uncovered (110) face of molybdenum, surface Mo atom (bonded to 10 Mo, and to O of the adsorbate; level with the adsorbate-free surface's top heavy atom; one of 2 alike) beside reacted N2O (split into N2 (on Mo) and O (on Mo)), coverage 0.89 per nm²; PBEsol ΔSCF on r2SCAN+rVV10 geometries (remark: other products may be lower); Mo 3d5/2 XPS peak position on a Fermi-referenced binding-energy scale calibrated with one measured line 227.81 eV; Mo 3d5/2 core-level shift with respect to the substrate line -0.09 eV